Simulation summary

| Crystal | Symmetry | Case | Functional | Remark | Result |
|---|---|---|---|---|---|
| WMo3S8 | Pmm2 | +2.4% biaxial strain in the (010) plane | GFN1-xTB (tight binding) | doubtful: it relaxed to a cell whose proportions differ from the given one's by over 8% | hole effective mass (harmonic mean over directions) 0.864 m₀; strain energy E_s 12.10 meV atom⁻¹; mean in-plane stress σ_∥ (positive = tensile) 4.422 GPa |
| Sn2AlTaO6 | P4/mmm, #123 | - | DFT-PBE | - | hole effective mass (harmonic mean over directions) 0.371 m₀ |
| ZrMoO5 | I4mm, #107 | - | DFT (LDA) | doubtful | hole effective mass (harmonic mean over directions) 1.474 m₀ |
| SiGe2N4 | P21/m, #11 | - | DFT (LDA) | - | hole effective mass (harmonic mean over directions) 1.310 m₀ |
| InGa2AlAs4 | Pm | - | PBE+D3 | - | hole effective mass (harmonic mean over directions) 0.077 m₀ |
| LiBiO3 (lithium bismuthate) | R-3, #148 | - | DFT-PBE | - | hole effective mass (harmonic mean over directions) 3.931 m₀; c11 154.1 GPa; c12 71.43 GPa; c13 11.83 GPa; c33 69.05 GPa |
| KLi6BiO6 | R-3m, #166 | ε_[1-100] = +1.5%, uniaxial | DFT-PBEsol | doubtful | hole effective mass (harmonic mean over directions) 1.711 m₀ |
| In2Al5PAs6 | Cm, #8 | - | DFT-r2SCAN | - | hole effective mass (harmonic mean over directions) 0.266 m₀ |